Simulation summary

hafnium vanadium sulfide (Hf2VS6) in R-3, No. 148, at 1 GPa | r2SCAN+D3(BJ) | net magnetic moment μ 0.11 Bohr magnetons per atom
sodium chromium hafnium telluride (NaCrHfTe4) in Cm, No. 8, (110)-layered antiferromagnetic order | HSE06 hybrid DFT | net magnetic moment μ 0.00 Bohr magnetons per atom